First-principles data

the reaction Mo(EtCp)2* → Mo(EtCp)* + (EtCp)* on Mo(110) was studied in harmonic transition-state theory on r2SCAN+rVV10//rev-vdW-DF2 (remark: the same calculation in rev-vdW-DF2 missed its lab check on barriers), where its 200 °C forward rate constant, log10(k/s⁻¹) equals 6.5, its 300 °C forward rate constant, log10(k/s⁻¹) equals 7.6, its 400 °C forward rate constant, log10(k/s⁻¹) equals 8.5 and its log10 kb (s⁻¹ per site, unit coverages) at 300 °C equals 7.3. SiF₂N(CH₃)₂* → N(CH₃)₂* + SiF₂* on Si-terminated RhSi(011) (MnP type, lattice parameters b < a < c) was studied in harmonic transition-state theory on optB88-vdW//rev-vdW-DF2 (remark: the same calculation in rev-vdW-DF2 missed its lab check on barriers), where its 200 °C forward rate constant, log10(k/s⁻¹) equals 8.2, its 300 °C forward rate constant, log10(k/s⁻¹) equals 9.1, its 400 °C forward rate constant, log10(k/s⁻¹) equals 9.7 and its log10 kb (s⁻¹ per site, unit coverages) at 300 °C equals 10.6.